Computed values

| formula | case | method | remark | result |
|---|---|---|---|---|
| amorphous In-Ga-Zn oxide (In:Ga:Zn = 1:2:1) | O atom (bonded to 1 In, 1 Ga and 2 Zn; 3.21 Å from the defect) at interstitial H (charge -1; as a hydroxyl; nearest metals Ga at 2.4 Å, In at 2.5 Å, Ga at 2.8 Å, Ga at 2.9 Å and In at 3.0 Å) | LAK on r2SCAN geometries | such values missed their lab check; a learned potential made the glass; it may ionize in a larger cell; metals trap two of the electrons, and in HSE06 such forms are almost never as stable as charge +1; includes a lasting rearrangement of the glass | C_Q (e²qQ/h) of ¹⁷O 2.24 MHz |
| amorphous InGaZnO4 generated with a cooling rate of 270 K/ps | O atom (bonded to 1 In, 1 Ga and 1 Zn at 1.81 to 2.16 Å), defect-free, quenched sample 5 | DFT (r2SCAN) | such values missed their lab check; a learned potential made the glass; the sign means little, as η is near 1 | C_Q (e²qQ/h) of ¹⁷O 4.05 MHz; EFG asymmetry parameter η 0.97 |